Computed values

a 6-atom Cu cluster on α-cristobalite SiO2(101) with 4.9 Cl per nm², unreacted with the surface
functional: HSE06+D3(BJ)//r2SCAN+rVV10
remark: the same calculation in r2SCAN+rVV10 missed its lab check; the flat form isn't level
energy of the heaped or upright form less the flat-lying form: -0.39 eV

3-atom W cluster on the bare, p(2×2)-reconstructed Si(100) surface with buckled dimers, without surface reaction
functional: r2SCAN+rVV10
remark: this method missed its lab check; an atom lies within the surface; may include a change of the surface itself; the flat form isn't level
energy of the heaped or upright form less the flat-lying form: -0.03 eV

adsorbed ruthenium cluster of 2 atoms on single-layer WSe$_{2}$, without surface reaction
functional: r2SCAN+rVV10
remark: this method missed its lab check; rests on an intact structure that is metastable against reacting with the surface; the flat form isn't level
energy of the heaped or upright form less the flat-lying form: 0.37 eV

a 4-atom Fe cluster on bare TiN(100), unreacted with the surface
functional: r2SCAN+rVV10
remark: this method missed its lab check; the heaped form may be barely stable, or a saddle; its magnetic state differs between methods
energy of the heaped or upright form less the flat-lying form: 1.33 eV

a 5-atom Cu cluster on Ru(0001), unreacted with the surface
functional: PBEsol
remark: the same calculation in r2SCAN+rVV10 missed its lab check
energy of the heaped or upright form less the flat-lying form: 1.03 eV

6-atom Ag cluster on the bare, p(2×2)-reconstructed Ge(100) surface with buckled dimers, without surface reaction
functional: r2SCAN+rVV10
remark: this method missed its lab check; may include a change of the surface itself; an atom lies within the surface
energy of the heaped or upright form less the flat-lying form: 0.49 eV

adsorbed silver cluster of 4 atoms on clean α-Al$_{2}$O$_{3}$(0001), without surface reaction
functional: PBEsol
remark: the same calculation in r2SCAN+rVV10 missed its lab check; the flat form isn't level
energy of the heaped or upright form less the flat-lying form: 0.51 eV

Ni_3/β-Si$_{3}$N$_{4}$(0001) (bare surface), without surface reaction
functional: r2SCAN+rVV10
remark: this method missed its lab check; its magnetic state differs between methods; the surface is metastable, as it has a lower form
energy of the heaped or upright form less the flat-lying form: 3.58 eV

adsorbed tungsten cluster of 6 atoms on single-layer MoTe$_{2}$, without surface reaction
functional: rev-vdW-DF2
remark: the same calculation in r2SCAN+rVV10 missed its lab check; rests on an intact structure that is metastable against reacting with the surface
energy of the heaped or upright form less the flat-lying form: -2.59 eV

supported Ir_6 cluster on bare AlN(10$\bar{1}$0), without surface reaction
functional: r2SCAN+rVV10
remark: this method missed its lab check; a larger cell may hold a lower, longer shape; the flat form isn't level
energy of the heaped or upright form less the flat-lying form: 0.77 eV

Al4 on θ-TaN(0001) terminated by a full NH layer in place of the next N, without surface reaction
functional: PBEsol
remark: the same calculation in r2SCAN+rVV10 missed its lab check; rests on an intact structure that is metastable against reacting with the surface; an idealized termination
energy of the heaped or upright form less the flat-lying form: -0.94 eV

Ir2/MoS$_{2}$ monolayer, freestanding, with 1 in 16 top S atoms vacant, without surface reaction
functional: rev-vdW-DF2
remark: the same calculation in r2SCAN+rVV10 missed its lab check; only one of the forms has an atom in the vacancy
energy of the heaped or upright form less the flat-lying form: 3.19 eV

Co ad-cluster of 5 atoms on Rh(111), without surface reaction
functional: r2SCAN+rVV10
remark: this method missed its lab check; the slab's magnetism may be an artefact
energy of the heaped or upright form less the flat-lying form: 1.01 eV

Ti ad-cluster of 6 atoms on Cu(111), without surface reaction
functional: RPBE
remark: the same calculation in r2SCAN+rVV10 missed its lab check; a larger cell may hold a lower, longer shape; the program warned about an electronic state; its magnetic state differs between methods
energy of the heaped or upright form less the flat-lying form: -0.01 eV

adsorbed copper cluster of 6 atoms on single-layer WS$_{2}$, without surface reaction
functional: rev-vdW-DF2
remark: the same calculation in r2SCAN+rVV10 missed its lab check; the flat form isn't level
energy of the heaped or upright form less the flat-lying form: -0.16 eV

clean m-HfO$_{2}$($\bar{1}$11) surface with an adsorbed Al_3 cluster, without surface reaction
functional: r2SCAN+rVV10
remark: this method missed its lab check
energy of the heaped or upright form less the flat-lying form: 0.39 eV

a 4-atom Ta cluster on bare MgO(100), unreacted with the surface
functional: r2SCAN+rVV10
remark: this method missed its lab check
energy of the heaped or upright form less the flat-lying form: 0.76 eV

a 3-atom Rh cluster on bare rutile TiO2(110), unreacted with the surface
functional: rev-vdW-DF2
remark: the same calculation in r2SCAN+rVV10 missed its lab check; depends on the slab's thickness
energy of the heaped or upright form less the flat-lying form: 0.46 eV

Cu_n cluster (n = 6) adsorbed on a 1T-phase HfS$_{2}$ monolayer, without surface reaction
functional: PBEsol
remark: the same calculation in r2SCAN+rVV10 missed its lab check; the flat form isn't level
energy of the heaped or upright form less the flat-lying form: -0.17 eV

Rh ad-cluster of 5 atoms on W(110), without surface reaction
functional: RPBE
remark: the same calculation in r2SCAN+rVV10 missed its lab check
energy of the heaped or upright form less the flat-lying form: 3.19 eV

a 3-atom Al cluster on bare InP(110), unreacted with the surface
functional: PBEsol
remark: the same calculation in r2SCAN+rVV10 missed its lab check; may include a change of the surface itself; the flat form isn't level
energy of the heaped or upright form less the flat-lying form: 0.89 eV

supported Ni_3 cluster on bare GaN(10$\bar{1}$0), without surface reaction
functional: PBEsol
remark: the same calculation in r2SCAN+rVV10 missed its lab check
energy of the heaped or upright form less the flat-lying form: 0.92 eV

a 2-atom Pt cluster on Ir(111), unreacted with the surface
functional: RPBE
remark: the same calculation in r2SCAN+rVV10 missed its lab check
energy of the heaped or upright form less the flat-lying form: 1.96 eV

adsorbed ruthenium cluster of 3 atoms on single-layer MoSe$_{2}$, without surface reaction
functional: r2SCAN+rVV10
remark: this method missed its lab check
energy of the heaped or upright form less the flat-lying form: -0.24 eV